Calculated properties

compound; symmetry; case; method; result
AlPSe₃S; P1; -; r²SCAN+rVV10; "root-mean-square displacement of Al along one axis at 0 K 0.054 Å; root-mean-square displacement of P along one axis at 0 K 0.047 Å; root-mean-square displacement of Se along one axis at 0 K 0.047 Å; root-mean-square displacement of S along one axis at 0 K 0.056 Å"
Cu₂InGaSe₄ (copper indium gallium selenide); I4̄2m; -; HSE06 + SOC; "Seebeck coefficient at zero doping and 600 K with 1/τ(E) ∝ DOS(E) -654 μV K⁻¹; Seebeck coefficient at zero doping and 900 K with 1/τ(E) ∝ DOS(E) -427 μV K⁻¹"
InGa3N4; P3m1; Mg on Ga's site, site 1b at 1/3 2/3 0.26, in equilibrium with the phases into which the crystal would decompose; r²SCAN with HSE06 band edges; E_form (EF at midgap) 0.57 eV
CuC2N3; Cmcm; -; GW (G₀W₀@r²SCAN); calculated band gap 4.10 eV